Computed values

- As₂C₂HfTi₃ (space group #156): HSEsol+SOC calculated energy band gap 0.00 eV
- CuORb (space group #139): HSE06 calculated energy band gap 2.75 eV